{"formula": "hexagonal lanthanum oxide", "sg": "P3̄m1", "case": "Zr substitutional on La next to a missing O atom, charge -2, spin 3/2, on the O site with 4 La at a mean 2.39 Å, about C3v symmetry, nucleus: La with 6 O at 2.39 to 2.99 Å, with the most spin, mean of 3 alike", "xc": "DD-PBE0 on HSE06 geometries", "remark": "hardly checked against measurements for such a metal; the orbital term is left out, and may be large; the isotropic part lacks core polarization", "isotropic ¹³⁹La hyperfine coupling a [MHz]": 62.6, "axial ¹³⁹La hyperfine coupling b (A∥ = a + 2b) [MHz]": 5.74}